Compound	Symmetry	Theory	Shortest In–X distance (X in the first shell) [angstrom]	Longest In bond length in the first coordination shell [angstrom]
thortveitite-type In2Ge2O7	C2/m, No. 12	DFT-PBE	2.145	2.252